First-principles data

| Crystal | Space group | observed | Method | Remark | Result |
|---|---|---|---|---|---|
| tetragonal Mg4ReIn8Sn3As16 | I-4m2, #119 | - | r2SCAN+rVV10 | - | largest atomic magnetic moment 0.49 μ_B; volume magnetization μ0M 0.00 T; magnetic energy difference ΔE = E_other − EFM (lowest-energy other order) -7 meV per magnetic atom |
| hexagonal Er6MnBi2 | P-62m, #189 | - | DFT (r2SCAN) | 4f moments left out | largest atomic magnetic moment 3.65 μ_B; volume magnetization μ0M 0.05 T; abs(P(EF)) 14 %; magnetic energy difference ΔE = E_other − EFM (lowest-energy other order) 59 meV per magnetic atom |
| Yb3Fe5O12 | Ia-3d | saturation magnetisation = 0.15 T (garnet, 293 K) | DFT (r2SCAN) | - | largest atomic magnetic moment 3.82 μ_B; volume magnetization μ0M 0.10 T; magnetic energy difference ΔE = E_other − EFM (lowest-energy other order) -186 meV per magnetic atom |
| Mn15Ni16Bi | Fm-3m | - | DFT (r2SCAN) | - | largest atomic magnetic moment 3.82 μ_B; volume magnetization μ0M 2.06 T; abs(P(EF)) 57 %; magnetic energy difference ΔE = E_other − EFM (lowest-energy other order) 20 meV per magnetic atom |
| orthorhombic Hf4MnN2 | Cmcm, #63 | - | DFT (r2SCAN) | - | largest atomic magnetic moment 2.45 μ_B; volume magnetization μ0M 0.00 T; abs(P(EF)) 0.00 %; magnetic energy difference ΔE = E_other − EFM (lowest-energy other order) -88 meV per magnetic atom |
| antiperovskite Mn3InN | - | saturation moment per atom = 0.618 μB (perovskite, ferromagnetic, per Mn atom) | DFT (r2SCAN) | - | largest atomic magnetic moment 3.29 μ_B; volume magnetization μ0M 0.59 T; abs(P(EF)) 12 %; magnetic energy difference ΔE = E_other − EFM (lowest-energy other order) -99 meV per magnetic atom |
| monoclinic MnSn(PO4)2 | P21/m, #11 | - | hybrid DFT (HSE06) | - | largest atomic magnetic moment 4.17 μ_B; volume magnetization μ0M 0.00 T; magnetic energy difference ΔE = E_other − EFM (lowest-energy other order) -3 meV per magnetic atom |
| pyrochlore Gd2Hf2O7 | - | - | DFT (r2SCAN) | - | largest atomic magnetic moment 6.86 μ_B; volume magnetization μ0M 0.00 T; magnetic energy difference ΔE = E_other − EFM (lowest-energy other order) -2 meV per magnetic atom |